Simulation summary

SnSi15 (P3m1), neutral Si vacancy (site 11 of 15), 64-atom cell, Sn-rich
functional: GGA-PBEsol
remark: doubtful: the cells may differ in a second way, such as a distortion that only some of them made, so their differences needn't come from the stated change
formation energy: 2.70 eV